Simulation summary

compound & space group & system & method & remark & surface energy per unit area [J m-2] \\
\hline
Mg$_2$La$_3$Au$_3$Sn intermetallic & Amm2 & (010)-oriented surface, 13.1 Å thick film & HISS & doubtful: it includes the strain energy of another functional's geometry & 1.16 \\
lead sulfide (PbS) & P2$_1$/m & (010)-oriented surface, 8.0 Å thick film & GGA-PBEsol & - & 0.23 \\